Simulation summary

When Ca3SO6 (R-3, No. 148) (lattice fixed to that of Ca3SeO6) is calculated with HSE06 hybrid DFT, the calculated band gap is 5.35 eV.
When CdCu2O3 (Cmmm, No. 65) is calculated with HSE06 hybrid DFT, the calculated band gap is 0.00 eV.
We ran r2SCAN meta-GGA on Mg4SSe2Te (C222, No. 21) (ordered C222 structure) and found that its calculated band gap is 2.91 eV.
We ran TPSSh on GeSi5 (P2/c, No. 13) (+3% biaxial (001) strain at constant perpendicular cell length) and found that its calculated band gap is 0.86 eV.